First-principles data

trigonal CdGaCsCl6 (P312, #149) by SCAN (remark: doubtful: it includes the strain energy of another functional's geometry) → formation energy from the elements -1.57 eV/atom
tetragonal GaCuAu2 (P4/mmm, #123) by DFT (PBEsol) → electronic density of states near the Fermi level (within about 0.2 eV) 0.287 states/eV per atom, Fermi-surface average of vF 10.71 10⁵ m/s, arithmetic mean of the Voigt and Reuss shear moduli 22.56 GPa, polycrystalline Young's modulus (Hill) 64.46 GPa, elastic constant C11 200.8 GPa, elastic constant C12 104.5 GPa
orthorhombic SnHgCu2S2Se2 (Fmm2, #42) by hybrid DFT (HSE06) → theoretical VBM–CBM gap 0.59 eV
InAlN2 (P-4m2), at 2 GPa by DFT (PBEsol) → cell volume per atom 12.6 Å³/atom
trigonal Ge2As2Te5 (P-3m1, #164), +1% uniaxial strain along [0001] by r2SCAN+rVV10 → strain energy 0.250 meV per atom, σ (uniaxial, tension positive) 0.339 GPa
hexagonal SrCsSb (P63/mmc, #194) by DFT (PBEsol) → ΘD (elastic) 186.0 K
monoclinic SiH3F (P21/c, #14), +2.25% shear strain between [001] and [010] by r2SCAN+D3(BJ) (remark: doubtful) → electron band mass 0.92 m_0
LaMnAl6 (P4/mmm), spins alternating (001) planes by MS-B86bl → theoretical VBM–CBM gap 0.00 eV
hexagonal Au15Pt (P-6m2, #187) by SevenNet-l3i5 (machine-learned potential) → B0 146 GPa
tetragonal Pt8Rh (I4/mmm, #139), +1.5% uniaxial strain along [001] by PBEsol+DMFT → largest persistent d-electron local moment in the paramagnet 0.322 μ_B, instantaneous d-shell moment (maximum over sites) 1.310 μ_B, mass enhancement m*/m 1.065
monoclinic SnBa2Te3 (C2/c, #15), +1.5% biaxial strain in the (001) plane by DFT (r2SCAN) (remark: doubtful) → hole effective mass (harmonic mean over directions) 1.080 m_0
tetragonal PtCo5Mn2 (P4mm, #99), +2% biaxial strain in the (110) plane by DFT (PBEsol) → net magnetization 1.92 μB per atom
triclinic InCuMg2Se4 (P1, #1), Cm order with 46% unlike pairs by DFT (r2SCAN) → cell volume per atom 25.4 Å³/atom
tetragonal BiNiPd6 (P4/mmm, #123), -1% uniaxial strain along [001] by DFT (PBEsol) → electronic density of states near the Fermi level (within about 0.2 eV) 1.422 states/eV per atom, DOS spin polarization near EF -40.99 %, highest spin magnetic moment among all atomic sites 0.676 μ_B, magnetocrystalline anisotropy per atom (positive favours an easy axis over an easy plane) -0.069 meV per atom, magnetocrystalline anisotropy energy density (positive for an easy axis) -0.729 MJ/m³, orbital contribution to the magnetic moment of the most magnetic element 0.090 μ_B
tetragonal ZnFe5 (P4/mmm, #123) by DFT (r2SCAN) → net magnetization 2.14 μB per atom
tetragonal Nb5S2 (I4/mmm, #139) by vdW-DF3-opt1 → electronic density of states near the Fermi level (within about 0.2 eV) 0.699 states/eV per atom
AgAlTiS4 (C2) by DFT (PBEsol) → electron band mass 0.77 m_0
rhombohedral IrBa4O6 (R-3c, #167) by DFT (PBEsol) → cell volume per atom 16.9 Å³/atom
monoclinic HgAg2SiSeTe3 (Cm, #8), Cm order with 67% unlike pairs by DFT (r2SCAN) → cell volume per atom 30.1 Å³/atom
V4Nb5 (I4/mmm) by DFT (r2SCAN) → density ρ 7.726 g/cc, avg. NN distance rNN 2.696 Å, cell parameter a 9.527 Å, unit-cell parameter c 3.165 Å, average distance from the Nb site to the atoms in its nearest-neighbour shell 2.927 Å
TaCrIr6 (P4/mmm) by DFT-LDA → net magnetization 0.15 μB per atom
rhombohedral IrFeMoSi (R3m, #160) by DFT (PBEsol) → electronic density of states near the Fermi level (within about 0.4 eV) 0.888 states/eV per atom, highest spin magnetic moment among all atomic sites 2.341 μ_B
cubic InRu2Ta (Fm-3m, #225), +2.25% shear strain between [110] and [001] by DFT (PBEsol) → strain energy 3.030 meV per atom, shear stress 2.790 GPa
VMoO2 (R-3m) by DFT (r2SCAN) → formation energy from the elements -1.68 eV/atom